an O vacancy near the interface of amorphous La2O3 on amorphous SiO2, 5.8 Å into the amorphous La2O3 from interface 2, at a site bonded to 3 La / HSE06 hybrid DFT (remark: one site in one model; the glass itself may hold the carrier; a lower structure may be missing; this method missed its lab check; includes rebonding) / ε_vert(+2→+1) − E_VBM(a-La2O3) 4.74 eV / lattice relaxation energy following the vertical +2 → +1 transition 0.84 eV / ε_vert(+1→+2) − E_VBM(a-La2O3) 2.87 eV / lattice relaxation energy following the vertical +1 → +2 transition 1.03 eV / ΔQ between the relaxed geometries of charge states +2 and +1 6.2 amu^½ Å